Crystal & System & Theory & Remark & Result \\
\hline
InGaZnO$_{4}$ (amorphous, quench rate = 3 K/ps) & O atom (bonded to 1 In, 1 Ga and 2 Zn at 1.84 to 2.20 Å), quenched, defect-free, sample ID 8 & r2SCAN & such values missed their lab check; a learned potential made the glass & ¹⁷O C_Q 3.79 MHz; asymmetry parameter of the nuclear quadrupole interaction 0.79 \\
amorphous InGaZnO_x (In/Ga/Zn molar ratio 4/1/1) & O atom (bonded to 3 In; 3.01 Å from the defect) at an O vacancy holding one H (charge -1; as H on metal; the missing O was bonded to 3 In and 1 Zn; nearest metals Zn at 1.6 Å, In at 2.1 Å, In at 2.2 Å, In at 3.6 Å and In at 3.7 Å) & HSE06 on r2SCAN geometries & such values missed their lab check; a learned potential made the glass; it may ionize in a larger cell; metals trap two of the electrons, and in HSE06 such forms are almost never as stable as charge +1; includes a lasting rearrangement of the glass; the sign means little, as η is near 1 & ¹⁷O C_Q 2.35 MHz \\
amorphous-phase In$_{2}$O$_{3}$ & O atom (bonded to 3 In; 2.95 Å from the defect) at an O vacancy holding one H (charge +1; as H on metal; the missing O was bonded to 4 In; nearest metals In at 1.8 Å, In at 2.6 Å, In at 2.6 Å, In at 3.6 Å and In at 3.6 Å) & LAK on r2SCAN geometries & such values missed their lab check; a learned potential made the glass; includes a lasting rearrangement of the glass & ¹⁷O C_Q 4.95 MHz \\
amorphous InGaZnO_x (In/Ga/Zn molar ratio 1/3/2) & O atom (bonded to 2 Ga and 1 Zn at 1.84 to 2.01 Å), quenched, defect-free, sample ID 5 & LAK on r2SCAN geometries & such values missed their lab check; a learned potential made the glass & ¹⁷O C_Q 3.49 MHz \\
a-GaZnO (Ga:Zn = 2:1) & O atom (bonded to 2 Ga and 1 Zn; 3.92 Å from the defect) at interstitial H (charge +1; as a hydroxyl; nearest metals Zn at 2.2 Å, Zn at 2.4 Å, Zn at 2.5 Å, Ga at 2.7 Å and Zn at 2.9 Å) & LAK on r2SCAN geometries & such values missed their lab check; a learned potential made the glass & ¹⁷O C_Q 4.43 MHz \\
amorphous In-Ga-Zn oxide (In:Ga:Zn = 1:4:1) & O atom (bonded to 1 In and 2 Ga; to 1 In and 3 Ga without the defect; 2.64 Å from the defect) at an O vacancy holding two H (charge +2; as one H on metal and a hydroxyl; the missing O was bonded to 3 Ga; nearest metals Ga at 1.8 Å, Ga at 2.4 Å, Ga at 2.8 Å, Ga at 2.9 Å and Ga at 3.1 Å) & r2SCAN & such values missed their lab check; a learned potential made the glass & ¹⁷O C_Q 3.52 MHz; asymmetry parameter of the nuclear quadrupole interaction 0.20 \\
amorphous In-Ga-Zn oxide (In:Ga:Zn = 1:3:6) & O atom (bonded to 3 Zn; 3.37 Å from the defect) at an O vacancy (charge +2; the missing O was bonded to 2 Ga and 2 Zn; nearest metals Zn at 2.4 Å, Ga at 2.4 Å, Zn at 2.5 Å, Ga at 3.0 Å and Zn at 3.1 Å) & LAK on r2SCAN geometries & such values missed their lab check; a learned potential made the glass & ¹⁷O C_Q 4.66 MHz \\
amorphous InGaZnO_x (In/Ga/Zn molar ratio 3/1/2) & O atom (bonded to 2 In and 1 Zn; to 2 In and 2 Zn without the defect; 2.21 Å from the defect) at interstitial H (charge +1; as a hydroxyl; nearest metals Zn at 2.3 Å, Zn at 2.5 Å, Zn at 2.5 Å, In at 2.6 Å and In at 2.7 Å) & HSE06 on r2SCAN geometries & such values missed their lab check; a learned potential made the glass & ¹⁷O C_Q 4.36 MHz \\
amorphous InGaZnO_x (In/Ga/Zn molar ratio 3/1/1) & O atom (bonded to 3 In and 1 Zn; 3.89 Å from the defect) at interstitial H (charge -1; as H on metal; nearest metals In at 1.8 Å, In at 2.2 Å, Ga at 2.6 Å, In at 2.8 Å and In at 3.4 Å) & r2SCAN & such values missed their lab check; a learned potential made the glass; usually not the lowest form at this charge; includes a lasting rearrangement of the glass & ¹⁷O C_Q 3.58 MHz; asymmetry parameter of the nuclear quadrupole interaction 0.63 \\
amorphous InGaZnO_x (In/Ga/Zn molar ratio 2/1/1) & O atom (bonded to 2 Ga and 1 Zn at 1.84 to 2.02 Å), quenched, defect-free, sample ID 4 & HSE06 on r2SCAN geometries & such values missed their lab check; a learned potential made the glass & ¹⁷O C_Q 5.48 MHz \\
amorphous InGaZnO_x (In/Ga/Zn molar ratio 10/1/1) & O atom (bonded to 3 In; 3.52 Å from the defect) at an O vacancy (charge 0; the missing O was bonded to 3 In; nearest metals In at 1.9 Å, In at 2.0 Å, In at 2.3 Å, In at 3.5 Å and In at 3.8 Å) & LAK on r2SCAN geometries & such values missed their lab check; a learned potential made the glass; it may ionize in a larger cell & ¹⁷O C_Q 4.73 MHz \\
a-InZnO (In:Zn = 1:1) & O atom (bonded to 2 In and 2 Zn at 1.93 to 2.37 Å), quenched, defect-free, sample ID 3 & HSE06 on r2SCAN geometries & such values missed their lab check; a learned potential made the glass & ¹⁷O C_Q -1.77 MHz \\
a-InGaO (In:Ga = 3:1) & O atom (bonded to 2 In and 1 Ga; 2.69 Å from the defect) at an O vacancy holding one H (charge +1; as H on metal; the missing O was bonded to 3 In and 1 Ga; nearest metals In at 2.1 Å, In at 2.4 Å, In at 2.5 Å, Ga at 3.2 Å and Ga at 3.4 Å) & HSE06 on r2SCAN geometries & such values missed their lab check; a learned potential made the glass; includes a lasting rearrangement of the glass & ¹⁷O C_Q 5.96 MHz \\
amorphous InGaZnO_x (In/Ga/Zn molar ratio 1/1/2) & O atom (bonded to 2 Ga and 1 Zn; 3.12 Å from the defect) (the higher in coupling of 2 such) at an O vacancy (charge +2; the missing O was bonded to 1 In and 2 Ga; nearest metals In at 2.2 Å, Ga at 3.0 Å, Ga at 3.0 Å, Zn at 3.1 Å and Ga at 3.4 Å) & HSE06 on r2SCAN geometries & such values missed their lab check; a learned potential made the glass & ¹⁷O C_Q 4.44 MHz \\
amorphous In-Ga oxide (In:Ga = 1:1) & O atom (bonded to 1 In and 2 Ga at 1.78 to 2.11 Å), defect-free, quenched sample 3 & r2SCAN & such values missed their lab check; a learned potential made the glass & ¹⁷O C_Q 3.90 MHz; asymmetry parameter of the nuclear quadrupole interaction 0.55 \\
a-InZnO (In:Zn = 5:1) & O atom (bonded to 3 In; 3.40 Å from the defect) at an O vacancy holding one H (charge -1; as H on metal; the missing O was bonded to 3 In; nearest metals In at 1.9 Å, In at 2.0 Å, In at 2.4 Å, In at 2.7 Å and Zn at 4.0 Å) & HSE06 on r2SCAN geometries & such values missed their lab check; a learned potential made the glass; the structure isn't a minimum in HSE06; it may ionize in a larger cell; metals trap two of the electrons, and in HSE06 such forms are almost never as stable as charge +1 & ¹⁷O C_Q 6.50 MHz \\